Calculated properties

1. TlAlPAs (P3m1), Sn substituting for As (next to 1 Al and 3 Tl), 25% Sn: DFT (PBE) lattice constant a 4.137 Å, lattice constant c 14.20 Å, mean distance from the doped site to its 4 nearest neighbours 2.868 Å, change in volume per atom 2.071 %
2. ordered PtGe0.25Si0.75 (Pm), Co_Pt (site 3 of 4), substituted fraction x = 1/16: DFT (PBEsol) lattice constant a 5.584 Å, lattice constant b 3.602 Å, lattice constant c 5.964 Å, mean distance from the doped site to its 10 nearest neighbours 2.589 Å, change in volume per atom -1.477 %